Computed values

MgScV2N [P4/mmm] | PBEsol (remark: without LO-TO splitting) | highest zone-center phonon 639 cm⁻¹
VTiSi [P4/nmm] | r2SCAN | resistivity times mean free path, ρλ (along c) 19.50 10⁻¹⁶ Ω m²
Bi3AlS6 [R3m], on the lattice of Bi3AlSe6 | HSE06+D3(BJ) | calculated band gap 1.7 eV
SrGaH5 [P21] | LDA | volume 11 Å³ per atom
NbMo3 [Immm] | LDA | volume 16 Å³ per atom
InAl2N3 [P-3m1], uniaxial [11-20] strain of +0.8% | SG4 | volume 10 Å³ per atom
AuCd5 [P-62m], cell parameters taken from AuAg5 | WC | calculated band gap 0.0 eV
K2CdSiS4 [I-42m] | DD-RSH-CAM | calculated smallest direct gap 5.070 eV
NiAs-type IrSn | HSE06 (remark: without LO-TO splitting) | highest zone-center phonon 175 cm⁻¹
Cu3Al3SeS5 [P31m] | r2SCAN | lowest optical phonon at the zone centre (negative if imaginary) 64.15 cm⁻¹
CaSb2HfO6 [R3] | PBEsol | density 5.860 g/cm³ | mean distance to the nearest neighbour 2.043 Å | lattice constant a 5.970 Å | lattice constant c 15.37 Å | mean distance from the Hf site to its 6 nearest neighbours 2.108 Å
YAgS2 [C2] | PBEsol | transverse speed of sound in a polycrystal 2.312 km/s | elastic Debye temperature 279.2 K